{"formula": "RhNi2Al3", "sg": "P4/mmm", "case": "(101) surface, 13.8 Å film", "xc": "PBEsol", "E_surf [J m⁻²]": 2.43}
{"formula": "W2Mo13", "sg": "P-1", "case": "(010) surface, 12.8 Å film", "xc": "HSE06", "remark": "doubtful: it includes the strain energy of another functional's geometry", "E_surf [J m⁻²]": 3.40}
{"formula": "K3InBr4", "sg": "I4/mmm", "case": "(100) surface, 16.3 Å film", "xc": "LDA", "remark": "doubtful: it includes the strain energy of another functional's geometry", "E_surf [J m⁻²]": 0.16}
{"formula": "Sc3C (scandium carbide)", "sg": "R-3m", "case": "(11-20) slab, film thickness 4.9 Å", "xc": "PBEsol", "E_surf [J m⁻²]": 1.63}
{"formula": "CoAl3 intermetallic", "sg": "P63/mmc", "case": "(0001) slab, film thickness 15.0 Å", "xc": "WC", "remark": "doubtful: it includes the strain energy of another functional's geometry", "E_surf [J m⁻²]": 1.71}
{"formula": "Pd8Zn2Sb", "sg": "C2/m", "case": "(110) surface, 3.9 Å film", "xc": "r2SCAN+SOC", "remark": "doubtful: it includes the strain energy of another functional's geometry", "E_surf [J m⁻²]": 1.59}
{"formula": "Mn6Co5Ga intermetallic", "sg": "Cmmm", "case": "(0 1 0) slab, film thickness 18.1 Å", "xc": "PBEsol", "E_surf [J m⁻²]": 2.75}
{"formula": "BaGaAl intermetallic", "sg": "P4/nmm", "case": "(1 0 0) slab, film thickness 4.4 Å", "xc": "rSCAN", "remark": "doubtful: it includes the strain energy of another functional's geometry", "E_surf [J m⁻²]": 0.69}
{"formula": "Li3AlGa2O6", "sg": "Cm", "case": "(010) surface, 13.8 Å film", "xc": "LDA", "remark": "doubtful: it includes the strain energy of another functional's geometry", "E_surf [J m⁻²]": 1.07}
{"formula": "CaPtP", "sg": "P-6m2", "case": "(11-20) surface, 16.1 Å film", "xc": "vdW-DF", "remark": "doubtful: it includes the strain energy of another functional's geometry", "E_surf [J m⁻²]": 1.15}
{"formula": "Al3 As1 Ga2 P4(0 1 0) slab", "sg": "Imm2", "case": "film thickness 3.9 Å", "xc": "PBEsol", "E_surf [J m⁻²]": 0.73}
{"formula": "Au3Sn2Bi2 intermetallic", "sg": "C2/m", "case": "(1 1 0) slab, film thickness 12.1 Å", "xc": "PET-MAD-S 1.6 (machine-learned potential)", "E_surf [J m⁻²]": 0.59}
{"formula": "ThCrS3 (thorium chromium sulfide)", "sg": "Pnma", "case": "(1 0 0) slab, film thickness 3.5 Å", "xc": "r2SCAN", "remark": "not the ground state", "E_surf [J m⁻²]": 0.61}
{"formula": "As2 Cd1 Ge1 Rb1(1 1 0) slab", "sg": "P-1", "case": "film thickness 12.5 Å", "xc": "LDA", "remark": "doubtful: it includes the strain energy of another functional's geometry", "E_surf [J m⁻²]": 0.37}
{"formula": "Ba3Pt7Ga2", "sg": "C2/m", "case": "(100) surface, 4.6 Å film", "xc": "r2SCAN", "E_surf [J m⁻²]": 0.94}
{"formula": "SrMnGe (strontium manganese germanide)", "sg": "P4/nmm", "case": "(1 0 0) slab, film thickness 6.0 Å", "xc": "HSE12", "remark": "doubtful: it includes the strain energy of another functional's geometry", "E_surf [J m⁻²]": 1.21}